Computed values

Compound; Space group; System; Functional; Magnetic moment [μ_B/atom]
FeSbS2Te2; P-6m2; -; GGA-PBE; 0.23
rhombohedral MnBi2Se2Te2; R3m; under biaxial strain of +2% in the (0001) plane; rev-vdW-DF2; 0.71
trigonal Fe3Co4Ni2Si3; P-3m1; under biaxial strain of -1% in the (0001) plane; GGA-PBE; 1.10
cubic TiMoCoAl; F-43m; -; GGA-PBE; 0.73